amorphous form of InGaZnO4, O atom (bonded to 1 In, 1 Ga and 1 Zn at 1.93 to 2.09 Å), non-defective cell, melt-quench realization 2 by LAK on r2SCAN geometries (remark: such values missed their lab check; a learned potential made the glass) → ¹⁷O quadrupole coupling C_Q (eQV_zz/h) 3.14 MHz